## rhombohedral perovskite LaAlO3, neutral La_Al, calculated in a cell of 40 atoms
PBEsol results
mean outward shift of the defect site's first shell of neighbours: 0.263 Å
largest shift of a host atom: 0.398 Å

## PtPdAu2 [P2/m], neutral Pt_Au (next to 6 Au, 4 Pd and 2 Pt), calculated in a cell of 32 atoms
PBE results
mean outward shift of the defect site's first shell of neighbours: -0.016 Å
largest shift of a host atom: 0.037 Å